DFT results

crystal	system	functional	remark	result
Si(110), with one H on each top Si atom	etch step (*Si)(*SiH)2SiBr + HCl(g) → (*Si)(*SiH)SiBrCl + *SiH2 (HCl breaking the Si-Si chain bond), 1.25 nm² cell	r2SCAN+rVV10	-	length of the new Si-Cl bond in the product 2.10 Å; length of the new Si-H bond in the product 1.51 Å
H-terminated Si$_{0.5}$Ge$_{0.5}$(100)-(2×1) with one H per dimer atom	etch step (*GeH)(*Si)2SiH + Cl2(g) → (*GeH)(*Si)SiHCl + *SiCl (Cl2 breaking the Si-Si back bond), Si site, nearest neighbors before the step: H 1.49 Å, Si 2.35 Å, Si 2.36 Å, Ge 2.46 Å, bond broken: 2.36 Å, cell area: 1.22 nm²	r2SCAN+rVV10	one random arrangement of the alloy	length of the new Si-Cl bond in the product (shorter of two) 2.07 Å; length of the new Si-Cl bond in the product (longer of two) 2.11 Å